First-principles data

compound, case, theory, remark, result
gas-phase reaction ZnEtCl → ZnCl + Et, -, a collision-limit estimate on r2SCAN-D4//PBE0-D3(BJ), not checked against measurements, log10 of the upper limit to the high-pressure-limit rate constant (s⁻¹) at 200 °C -10.7; log10 of the upper limit to the high-pressure-limit rate constant (s⁻¹) at 300 °C -5.5; log10 of the upper limit to the high-pressure-limit rate constant (s⁻¹) at 400 °C -1.9
gas-phase reaction [V(NHMe)4]2 → 2 V(NHMe)4, -, a collision-limit estimate on PBE0-D3(BJ), not checked against measurements; a ground state's spin is unsure; at the collision or kT/h limit, log10 of the upper limit to the high-pressure-limit rate constant (s⁻¹) at 200 °C 13.0
the gas-phase reaction Co(CO)3 → Co(CO)2 + CO, -, a collision-limit estimate on r2SCAN-D4//PBE0-D3(BJ), not checked against measurements, log10 of the upper limit to the high-pressure-limit rate constant (s⁻¹) at 200 °C -1.2; log10 of the upper limit to the high-pressure-limit rate constant (s⁻¹) at 300 °C 2.0; log10 of the upper limit to the high-pressure-limit rate constant (s⁻¹) at 400 °C 4.3
gas-phase reaction In(NHtBu)3 → In(NHtBu)2 + NHtBu, -, a collision-limit estimate on CCSD(T)//PBE0-D3(BJ), not checked against measurements, log10 of the upper limit to the high-pressure-limit rate constant (s⁻¹) at 200 °C -10.4; log10 of the upper limit to the high-pressure-limit rate constant (s⁻¹) at 300 °C -5.0; log10 of the upper limit to the high-pressure-limit rate constant (s⁻¹) at 400 °C -1.2
gas-phase reaction Ge(NMe2)2(OH)2 → Ge(NMe2)(OH)2 + NMe2, -, a collision-limit estimate on CCSD(T)//PBE0-D3(BJ), not checked against measurements, log10 of the upper limit to the high-pressure-limit rate constant (s⁻¹) at 200 °C -15.1; log10 of the upper limit to the high-pressure-limit rate constant (s⁻¹) at 300 °C -9.0; log10 of the upper limit to the high-pressure-limit rate constant (s⁻¹) at 400 °C -4.6
gas-phase reaction P(SiMe3)3 → P(SiMe3)2 + SiMe3, -, a collision-limit estimate on r2SCAN-D4//PBE0-D3(BJ), not checked against measurements, log10 of the upper limit to the high-pressure-limit rate constant (s⁻¹) at 200 °C -13.3; log10 of the upper limit to the high-pressure-limit rate constant (s⁻¹) at 300 °C -7.3; log10 of the upper limit to the high-pressure-limit rate constant (s⁻¹) at 400 °C -3.2
gas-phase reaction Sn(NH2)(NMe2)3 → Sn(NMe2)3 + NH2, -, a collision-limit estimate on ωB97M(2)//PBE0-D3(BJ), not checked against measurements, log10 of the upper limit to the high-pressure-limit rate constant (s⁻¹) at 200 °C -14.8; log10 of the upper limit to the high-pressure-limit rate constant (s⁻¹) at 300 °C -9.1; log10 of the upper limit to the high-pressure-limit rate constant (s⁻¹) at 400 °C -5.0
gas-phase reaction Y(MeCp)3 → Y(MeCp)2 + MeCp, -, a collision-limit estimate on r2SCAN-D4//PBE0-D3(BJ), not checked against measurements, log10 of the upper limit to the high-pressure-limit rate constant (s⁻¹) at 200 °C -19.6; log10 of the upper limit to the high-pressure-limit rate constant (s⁻¹) at 300 °C -12.5; log10 of the upper limit to the high-pressure-limit rate constant (s⁻¹) at 400 °C -7.5
gas-phase reaction Al(CF3)Cl2 → Al(CF3)Cl + Cl, -, a collision-limit estimate on r2SCAN-D4//PBE0-D3(BJ), not checked against measurements, log10 of the upper limit to the high-pressure-limit rate constant (s⁻¹) at 200 °C -35.9; log10 of the upper limit to the high-pressure-limit rate constant (s⁻¹) at 300 °C -26.7; log10 of the upper limit to the high-pressure-limit rate constant (s⁻¹) at 400 °C -20.2
gas-phase reaction Ti(MeCp)Et3 → Ti(MeCp)Et2 + Et, -, a collision-limit estimate on ωB97M(2)//PBE0-D3(BJ), not checked against measurements, log10 of the upper limit to the high-pressure-limit rate constant (s⁻¹) at 200 °C -4.8; log10 of the upper limit to the high-pressure-limit rate constant (s⁻¹) at 300 °C -0.6; log10 of the upper limit to the high-pressure-limit rate constant (s⁻¹) at 400 °C 2.4
the gas-phase reaction Ti(MeCp)I3 → Ti(MeCp)I2 + I, -, a collision-limit estimate on CCSD(T)//PBE0-D3(BJ), not checked against measurements, log10 of the upper limit to the high-pressure-limit rate constant (s⁻¹) at 200 °C -8.0; log10 of the upper limit to the high-pressure-limit rate constant (s⁻¹) at 300 °C -3.5; log10 of the upper limit to the high-pressure-limit rate constant (s⁻¹) at 400 °C -0.4
gas-phase reaction SnCl(NMe2)3 → Sn(NMe2)3 + Cl, -, a collision-limit estimate on ωB97M(2)//PBE0-D3(BJ), not checked against measurements, log10 of the upper limit to the high-pressure-limit rate constant (s⁻¹) at 200 °C -24.4; log10 of the upper limit to the high-pressure-limit rate constant (s⁻¹) at 300 °C -17.1; log10 of the upper limit to the high-pressure-limit rate constant (s⁻¹) at 400 °C -12.0
gas-phase reaction GaMe2(OAc) → GaMe2 + OAc, -, a collision-limit estimate on ωB97M-V//PBE0-D3(BJ), not checked against measurements, log10 of the upper limit to the high-pressure-limit rate constant (s⁻¹) at 200 °C -34.8; log10 of the upper limit to the high-pressure-limit rate constant (s⁻¹) at 300 °C -25.3; log10 of the upper limit to the high-pressure-limit rate constant (s⁻¹) at 400 °C -18.6
the gas-phase reaction TiCl(OMe)3 → TiCl(OMe)2 + OMe, -, a collision-limit estimate on PBE0-D3(BJ), not checked against measurements, log10 of the upper limit to the high-pressure-limit rate constant (s⁻¹) at 200 °C -21.4; log10 of the upper limit to the high-pressure-limit rate constant (s⁻¹) at 300 °C -14.2; log10 of the upper limit to the high-pressure-limit rate constant (s⁻¹) at 400 °C -9.1
gas-phase reaction Ru(CO)4(thf) → Ru(CO)4 + THF, thf: tetrahydrofuran, a collision-limit estimate on CCSD(T)//PBE0-D3(BJ), not checked against measurements, log10 of the upper limit to the high-pressure-limit rate constant (s⁻¹) at 200 °C 11.7; log10 of the upper limit to the high-pressure-limit rate constant (s⁻¹) at 300 °C 12.9
the gas-phase reaction SeH(NEtMe) → SeH + NEtMe, -, a collision-limit estimate on r2SCAN-D4//PBE0-D3(BJ), not checked against measurements, log10 of the upper limit to the high-pressure-limit rate constant (s⁻¹) at 200 °C -1.6; log10 of the upper limit to the high-pressure-limit rate constant (s⁻¹) at 300 °C 1.8; log10 of the upper limit to the high-pressure-limit rate constant (s⁻¹) at 400 °C 4.2
gas-phase reaction RuCpMe(CO)2 → RuCp(CO)2 + Me, -, a collision-limit estimate on r2SCAN-D4//PBE0-D3(BJ), not checked against measurements, log10 of the upper limit to the high-pressure-limit rate constant (s⁻¹) at 200 °C -5.2; log10 of the upper limit to the high-pressure-limit rate constant (s⁻¹) at 300 °C -1.0; log10 of the upper limit to the high-pressure-limit rate constant (s⁻¹) at 400 °C 1.9
the gas-phase reaction Sn(iPr)4 → Sn(iPr)3 + iPr, -, a collision-limit estimate on r2SCAN-D4//PBE0-D3(BJ), not checked against measurements, log10 of the upper limit to the high-pressure-limit rate constant (s⁻¹) at 200 °C -3.4; log10 of the upper limit to the high-pressure-limit rate constant (s⁻¹) at 300 °C 0.8; log10 of the upper limit to the high-pressure-limit rate constant (s⁻¹) at 400 °C 3.7
gas-phase reaction InMe3(OH2) → InMe3 + H2O, -, a collision-limit estimate on CCSD(T)//PBE0-D3(BJ), not checked against measurements, log10 of the upper limit to the high-pressure-limit rate constant (s⁻¹) at 200 °C 12.2; log10 of the upper limit to the high-pressure-limit rate constant (s⁻¹) at 300 °C 12.9
the gas-phase reaction [GaMe2(OAc)]2 → 2 GaMe2(OAc), -, a collision-limit estimate on ωB97M(2)//PBE0-D3(BJ), not checked against measurements, log10 of the upper limit to the high-pressure-limit rate constant (s⁻¹) at 200 °C 11.4; log10 of the upper limit to the high-pressure-limit rate constant (s⁻¹) at 300 °C 12.8
gas-phase reaction TiEt4 → TiEt3 + Et, -, a collision-limit estimate on ωB97M(2)//PBE0-D3(BJ), not checked against measurements, log10 of the upper limit to the high-pressure-limit rate constant (s⁻¹) at 200 °C -8.8; log10 of the upper limit to the high-pressure-limit rate constant (s⁻¹) at 300 °C -3.9; log10 of the upper limit to the high-pressure-limit rate constant (s⁻¹) at 400 °C -0.4
gas-phase reaction SiH3(dmae) → SiH3 + dmae, dmae: 2-dimethylaminoethoxo, a collision-limit estimate on CCSD(T)//PBE0-D3(BJ), not checked against measurements, log10 of the upper limit to the high-pressure-limit rate constant (s⁻¹) at 200 °C -32.3; log10 of the upper limit to the high-pressure-limit rate constant (s⁻¹) at 300 °C -23.3; log10 of the upper limit to the high-pressure-limit rate constant (s⁻¹) at 400 °C -16.9
gas-phase reaction NiCl2(CO) → NiCl2 + CO, -, a collision-limit estimate on r2SCAN-D4//PBE0-D3(BJ), not checked against measurements; a ground state's spin is unsure, log10 of the upper limit to the high-pressure-limit rate constant (s⁻¹) at 200 °C 7.8; log10 of the upper limit to the high-pressure-limit rate constant (s⁻¹) at 300 °C 9.2; log10 of the upper limit to the high-pressure-limit rate constant (s⁻¹) at 400 °C 10.2
gas-phase reaction MoF4Cl → MoF3Cl + F, -, a collision-limit estimate on r2SCAN-D4//PBE0-D3(BJ), not checked against measurements, log10 of the upper limit to the high-pressure-limit rate constant (s⁻¹) at 200 °C -27.4; log10 of the upper limit to the high-pressure-limit rate constant (s⁻¹) at 300 °C -19.6; log10 of the upper limit to the high-pressure-limit rate constant (s⁻¹) at 400 °C -14.1
gas-phase reaction Pb(OMe)4 → Pb(OMe)3 + OMe, -, a collision-limit estimate on CCSD(T)//PBE0-D3(BJ), not checked against measurements; the program warned about an electronic state, log10 of the upper limit to the high-pressure-limit rate constant (s⁻¹) at 200 °C -1.8; log10 of the upper limit to the high-pressure-limit rate constant (s⁻¹) at 300 °C 1.9; log10 of the upper limit to the high-pressure-limit rate constant (s⁻¹) at 400 °C 4.4
gas-phase reaction Ta(SiCl3)Cl4 → TaCl4 + SiCl3, -, a collision-limit estimate on ωB97M(2)//PBE0-D3(BJ), not checked against measurements, log10 of the upper limit to the high-pressure-limit rate constant (s⁻¹) at 200 °C -2.3; log10 of the upper limit to the high-pressure-limit rate constant (s⁻¹) at 300 °C 1.5; log10 of the upper limit to the high-pressure-limit rate constant (s⁻¹) at 400 °C 4.2
gas-phase reaction WCl5(NMe2) → WCl4(NMe2) + Cl, -, a collision-limit estimate on r2SCAN-D4//PBE0-D3(BJ), not checked against measurements, log10 of the upper limit to the high-pressure-limit rate constant (s⁻¹) at 200 °C -9.9; log10 of the upper limit to the high-pressure-limit rate constant (s⁻¹) at 300 °C -5.2; log10 of the upper limit to the high-pressure-limit rate constant (s⁻¹) at 400 °C -1.9
the gas-phase reaction Mn(iPr-amd)2 → Mn(iPr-amd) + iPr-amd, "iPr-amd: N,N'-diisopropylacetamidinato", a collision-limit estimate on ωB97M-V//PBE0-D3(BJ), not checked against measurements, log10 of the upper limit to the high-pressure-limit rate constant (s⁻¹) at 200 °C -24.2; log10 of the upper limit to the high-pressure-limit rate constant (s⁻¹) at 300 °C -16.3; log10 of the upper limit to the high-pressure-limit rate constant (s⁻¹) at 400 °C -10.8
the gas-phase reaction TiF(OH)3 → TiF(OH)2 + OH, -, a collision-limit estimate on r2SCAN-D4//PBE0-D3(BJ), not checked against measurements, log10 of the upper limit to the high-pressure-limit rate constant (s⁻¹) at 200 °C -32.1; log10 of the upper limit to the high-pressure-limit rate constant (s⁻¹) at 300 °C -23.4; log10 of the upper limit to the high-pressure-limit rate constant (s⁻¹) at 400 °C -17.2
gas-phase reaction Se(NH2)2 → Se(NH2) + NH2, -, a collision-limit estimate on ωB97M-V//PBE0-D3(BJ), not checked against measurements, log10 of the upper limit to the high-pressure-limit rate constant (s⁻¹) at 200 °C -6.7; log10 of the upper limit to the high-pressure-limit rate constant (s⁻¹) at 300 °C -2.3; log10 of the upper limit to the high-pressure-limit rate constant (s⁻¹) at 400 °C 0.8
gas-phase reaction Cr(CO)5(PEt3) → Cr(CO)5 + PEt3, -, a collision-limit estimate on ωB97M(2)//PBE0-D3(BJ), not checked against measurements, log10 of the upper limit to the high-pressure-limit rate constant (s⁻¹) at 200 °C -6.2; log10 of the upper limit to the high-pressure-limit rate constant (s⁻¹) at 300 °C -1.6; log10 of the upper limit to the high-pressure-limit rate constant (s⁻¹) at 400 °C 1.6
gas-phase reaction ZrCl3(iPr-amd) → ZrCl3 + iPr-amd, "iPr-amd: N,N'-diisopropylacetamidinato", a collision-limit estimate on ωB97M-V//PBE0-D3(BJ), not checked against measurements, log10 of the upper limit to the high-pressure-limit rate constant (s⁻¹) at 200 °C -31.0; log10 of the upper limit to the high-pressure-limit rate constant (s⁻¹) at 300 °C -22.1; log10 of the upper limit to the high-pressure-limit rate constant (s⁻¹) at 400 °C -15.8